DFT results

We ran DFT (PBEsol) on MoCuZn2 (P4/mmm) and found that its resistivity times mean free path, ρλ (mean over directions) is 10.52 10⁻¹⁶ Ω m², its resistivity times mean free path, ρλ (in the basal plane) is 9.836 10⁻¹⁶ Ω m², its resistivity times mean free path, ρλ (along c) is 12.24 10⁻¹⁶ Ω m², its Poisson's ratio (Hill average) is 0.369, its longitudinal speed of sound in a polycrystal is 5.023 km/s and its transverse speed of sound in a polycrystal is 2.287 km/s. When rhombohedral LaZrN₂ (No. 166) is calculated with MACE-MPA-0 (machine-learned potential), the energy of formation is -1.59 eV/atom. We ran WC on MgSnTe2 (R-3m) and found that its density of states within about 0.2 eV of the Fermi level is 0.055 states/eV per atom. We ran HSE06 hybrid DFT on monoclinic MgHg₂ZnTeS₃ (No. 8) and found that its calculated band gap is 1.43 eV.